Simulation summary

r2SCAN+D3(BJ)-ATM predicts that Cs3VTe4 [I-43m] has a hole mass (harmonic mean over directions) of 1.048 m_e.
r²SCAN gives Ga3Al3N5P [Pmm2] a volume of 12 Å³ per atom.
PBEsol gives caesium hexafluoroosmate(V) [R-3m] (remark: doubtful: two programs disagree under PBEsol) an energy of formation of -2.2 eV per atom.
PBEsol predicts that Sr2NiPtO6 [P-3m1] has a volume of 13 Å³ per atom.
PBEsol predicts that KGaOTe [Pmm2] has a density of states within about 0.2 eV of the Fermi level of 0.187 states/eV per atom and a mean Fermi velocity of 9.597 10⁵ m/s.
PET-OMat-S (machine-learned potential) predicts that NbNi6Si [P4/mmm] has a shear modulus (Hill average) of 85.70 GPa, a Young's modulus (Hill average) of 226.9 GPa, an elastic constant C11 of 302.2 GPa, an elastic constant C12 of 162.6 GPa, an elastic constant C13 of 178.6 GPa and an elastic constant C33 of 286.4 GPa.
SOGGA11 gives Hf2TiCrN4 [Imma] (Imma ordered phase, 62% dissimilar pairs) (remark: doubtful: it includes the strain energy of another functional's geometry) an energy of formation of -1.5 eV per atom.
HSE06 predicts that Co4PtAl3 [P4mm] has a density of states within about 0.2 eV of the Fermi level of 0.223 states/eV per atom, a spin polarisation near the Fermi level of 1.93 % and a largest spin moment on one atom of 2.183 μB.
BEEF-vdW predicts that Fe4CoGa5 [P4/mmm] (biaxially strained by +1% in the (001) plane) has a net moment of 0.2 μB per atom.
PBEsol gives La4BiAs2Te [P-1] a volume of 31 Å³ per atom.
LDA gives IrN2 [Pnnm] a density of states within about 0.2 eV of the Fermi level of 0.370 states/eV per atom.
MACE-MPA-0 (machine-learned potential) gives AgPSe [Pnma] (remark: without LO-TO splitting) a top optical phonon of 402 cm⁻¹.